Simulation summary

With ωB97M-V//ωB97X-D3(BJ), we obtain for the gas-phase ion-pair formation e⁻ + AsPhCl2 → AsCl2⁻ + Ph⁺ + e⁻ (remark: not checked against measurements; a ground state's spin is unsure) a thermochemical threshold energy at 0 K of 9.41 eV.
Calculations on the gas-phase dissociative electron attachment e⁻ + PhCF3 → C7H4F3 (SMILES FC(F)(F)c1[c]cccc1) + H⁻ (parent molecule: trifluoromethylbenzene) with ωB97M-V//ωB97X-D3(BJ) (remark: not checked against measurements) yield a thermochemical threshold energy at 0 K of 4.13 eV.
With CCSD(T)//ωB97X-D3(BJ), we obtain for the gas-phase ion-pair formation e⁻ + SiH(OSiH3) → Si(OSiH3)⁺ + H⁻ + e⁻ (remark: not checked against measurements) a thermochemical threshold energy at 0 K of 8.66 eV.
Calculations on the gas-phase dissociative ionization e⁻ + pyridazine → C4H3N2 (SMILES [c]1ccnnc1) + H⁺ + 2 e⁻ with r²SCAN-D4//ωB97X-D3(BJ) yield a thermochemical threshold energy at 0 K of 18.07 eV.
With PBE0-D3(BJ)//ωB97X-D3(BJ), we obtain for the reaction ClF4(g) + e⁻ → ClF3⁺(g) + F⁻(g) + e⁻ (remark: not checked against measurements) a thermochemical threshold energy at 0 K of 9.75 eV.
With PBE0-D3(BJ)//ωB97X-D3(BJ), we obtain for the gas-phase dissociative ionization e⁻ + PhCF3 → C7H4F3 (SMILES FC(F)(F)c1[c]cccc1) + H⁺ + 2 e⁻ (parent molecule: trifluoromethylbenzene) a thermochemical threshold energy at 0 K of 18.35 eV.
With PBE0-D3(BJ)//ωB97X-D3(BJ), we obtain for the gas-phase dissociative ionization e⁻ + HfI(NMe2)2 → Hf(NMe2)2⁺ + I + 2 e⁻ (remark: not checked against measurements) a thermochemical threshold energy at 0 K of 9.50 eV.
Calculations on the gas-phase dissociative electron attachment e⁻ + RuMe(CO) → Ru(CO)⁻ + CH3 with CCSD(T)//ωB97X-D3(BJ) (remark: not checked against measurements; some of this molecule's thresholds have a large triples correction; spin-contaminated) yield a thermochemical threshold energy at 0 K of 1.05 eV.
With B2GP-PLYP-D3(BJ)//ωB97X-D3(BJ), we obtain for the gas-phase dissociative electron attachment e⁻ + MoCl2(NMe2) → MoCl2 + NMe2⁻ (remark: not checked against measurements) a thermochemical threshold energy at 0 K of 3.09 eV.
Calculations on the appearance of O⁺ from gaseous SiH3O under electron impact (co-products: SiH3 + 2 e⁻) (parent molecule: siloxy radical) with ωB97M-V//ωB97X-D3(BJ) (remark: not checked against measurements; unsure, as CCSD(T) disagrees) yield a thermochemical threshold energy at 0 K of 18.44 eV.
With CCSD(T)//ωB97X-D3(BJ), we obtain for the gas-phase dissociative electron attachment e⁻ + GaH3(PMe3) → GaH2(PMe3)⁻ + H (remark: not checked against measurements) a thermochemical threshold energy at 0 K of 2.77 eV.
With B2GP-PLYP-D3(BJ)//ωB97X-D3(BJ), we obtain for the gas-phase dissociative electron attachment e⁻ + BH(NEtMe) → BH⁻ + NEtMe (remark: not checked against measurements) a thermochemical threshold energy at 0 K of 4.56 eV.